Formula	Symmetry	Case	Functional	Remark	Result
NH-terminated TiN(111) (1 ML of NH on the sites of the next N layer)	-	Si atom (in C4H12NSi; bonded to 2 H and N, and to N of the surface) of the adsorbed product of the step N-H* + SiH2(NEt2)2 → N-SiH2(NEt2)* + HNEt2, surface coverage 1.08 nm⁻²	RPBE ΔSCF on r2SCAN+rVV10 geometries	its lab check passed, but had no case like this; an idealized termination; the product may have lower forms; the hole is probably overscreened in this small cell	core-level Si 2p3/2 binding energy (from the Fermi level, calibrated to one measured line) 101.13 eV
zinc blende silicon carbide	-	complex formed by an aluminum-for-silicon substitution and a carbon-on-silicon antisite, 3C polytype, charge -1, Cs symmetry, local vibrational mode: the highest of 4, mostly of atoms other than the defect's C, in a phonon gap	RPBE at r2SCAN's lattice	its lab check passed, but had no case like this	harmonic wavenumber 705 cm-1
wurtzite aluminum nitride	P63mc	complex formed by a scandium-for-aluminum substitution and a native nitrogen interstitial, charge -3, atom: Sc with 5 N at 2.10 to 2.14 Å, part of the defect	PBEsol ΔSCF on r2SCAN geometries	such values missed their lab check, which had only other elements	core-level Sc 2p binding-energy shift (relative to Sc on Al's site at charge 0) -2.27 eV
germanium-I	-	complex formed by a substitutional boron impurity and a substitutional bismuth impurity, at the measured lattice, charge 0, C3v symmetry, local vibrational mode: the highest of 2, 2-fold degenerate	r2SCAN	-	isotope shift of the harmonic wavenumber (¹⁰B in place of ¹¹B at the defect's B) 25.4 cm-1
the reaction PtCl2(CO)2* → PtCl2(CO)* + CO* on Si-terminated PtSi(011) (axes b < a < c) precovered with 2.5 H per nm²	-	1.58 nm² cell	rev-vdW-DF2	this method missed its lab check on clean surfaces' barriers; a pose with a barely broken bond is lower; an adsorbed state may be short-lived; it may split as it lands; a lower path, on which other bonds change too, may exist	activation barrier from the adsorbed reactant 0.38 eV
MgZnO2	Pmc21	ruthenium-for-zinc substitution, ordered phase of the alloy	r2SCAN with HSE06 band edges	-	highest stable charge 3 e; lowest stable charge 0.00 e
diamond cubic silicon	-	complex formed by a substitutional gold impurity and a substitutional gallium impurity, charge +1, spin 1/2, about Cs symmetry, nucleus: Si with 4 Si at 2.35 to 2.36 Å, 3.75 Å from the atom with the most spin, mean of 2 alike	PBEsol on HSE06 geometries	-	net spin on the atom (in its Voronoi cell) 0.028 electrons
bare Ru(0001)	-	band of the rock of CH3 bonded to N (mixed with the antisymmetric N-C stretch of CH3 bonded to N; the 3rd highest in wavenumber of 3 such; 2 modes per cell) at the reacting site before the step NMe2* + H* → HNMe2 (earlier: HNMe2 dissociates at a bond to H), 1.0 nm² cell	rev-vdW-DF2	not checked against measurements	infrared intensity (per cell, field normal to the surface) 0.0 km/mol
dissociation of adsorbed SiH2Cl2 into adsorbed SiHCl2 and H on Br-covered, Si-terminated tetragonal WSi2(112) (6.4 Br nm⁻²)	-	surface cell area 1.24 nm²	RPBE//rev-vdW-DF2	the layer has a lower arrangement that the search missed; the barrier may be too high, as the path starts above the reactants' lowest state; the surface itself rearranges; the layer rearranges into a higher form than its reference, and a lower one may exist; it binds differently on the clean surface	energy of the transition state less that on the clean surface, both relative to the gas 2.15 eV
am-In2O3	-	O atom (bonded to 3 In; 3.15 Å from the defect) at interstitial H (charge -1; as H on metal; nearest metals In at 1.9 Å, In at 2.8 Å, In at 2.8 Å, In at 3.1 Å and In at 3.5 Å)	LAK on r2SCAN geometries	such values missed their lab check; a learned potential made the glass; usually not the lowest form at this charge; the sign means little, as η is near 1	quadrupole coupling C_Q of ¹⁷O -3.28 MHz
the Σ3 (441)/(225)[1-10] asymmetric tilt grain boundary in bcc Ta	-	-	PBEsol + spin-orbit coupling + Landauer transport	the same calculation in r2SCAN missed its lab check; may include another fault beside the boundary; a lower structure may exist; may depend on the cell's size	specific resistance 1.11 fΩ m²; mean electron reflection probability (incident from the (441) grain) 66.0 %; mean electron reflection probability (incident from the (225) grain) 66.4 %; Landauer conductance per area 0.5958 ×10¹⁵ S/m²
fluorinated monoclinic HfO2(-111), with 18.3 F per nm²	-	band of the Hf-F stretch of F bonded to two Hf (mixed with the antisymmetric Hf-F stretch of F bonded to three Hf; the higher in wavenumber of 2 such; 9 modes per cell), cell area 1.3 nm²	PBEsol	-	mean length of the stretching bonds 2.016 Å
alpha-gallium oxide	-	magnesium-for-gallium substitution, net charge +1 per defect, number density 1 x 10^20/cm^3, scattering by free charge carriers excluded	PBEsol (partly with r2SCAN force constants) + T-matrix and Boltzmann transport	the same calculation in r2SCAN missed its lab check on dopants that give free carriers	mean phonon-defect scattering rate from the mass change alone (1.5 THz) 0.11 ns⁻¹; mean phonon-defect scattering rate from the mass change alone (2 THz) 0.36 ns⁻¹; mean phonon-defect scattering rate from the mass change alone (3 THz) 2.0 ns⁻¹; mean phonon-defect scattering rate from the mass change alone (4 THz) 10 ns⁻¹; mean phonon-defect scattering rate from the mass change alone (6 THz) 36 ns⁻¹; mean phonon-defect scattering rate from the mass change alone (8 THz) 42 ns⁻¹
(101)-oriented α-cristobalite SiO2 with a single-silanol surface concentration of 4.9 × 10¹⁴ cm⁻²	-	surface O atom (bonded to H and Si, and to Cu of the adsorbate; level with the adsorbate-free surface's top heavy atom) beside the adsorbed product of the step O-H* + Cu(dmap)2 → O-Cu(dmap)* + Hdmap (dmap = 1-dimethylamino-2-propoxo), surface coverage 0.61 nm⁻²	r2SCAN+rVV10	the product may have lower forms	bond length O-H 0.97 Å; bond length O-Si 1.65 Å; bond length O-Cu (to the adsorbate) 2.24 Å
decomposition of surface-bound CH3F to surface-bound CH3 and fluorine adatom on Rh(100)	-	-	r2SCAN+rVV10//rev-vdW-DF2	not checked against measurements	reaction energy (each species adsorbed separately) -1.01 eV
free-standing (110) slab of monoclinic (P21/c) Hf0.5Zr0.5O2 with 8 cation layers	-	Hf/Zr in alternate layers, double-sided adsorption, 1 NH3 per side, cell area 38 Å²	r2SCAN+rVV10	not checked against measurements; sensitive to the arrangement of H	magnitude of the difference between its faces' vacuum levels 0.17 eV; change in ionisation energy from the bare film (from the bulk band edge, mean of both faces) -1.27 eV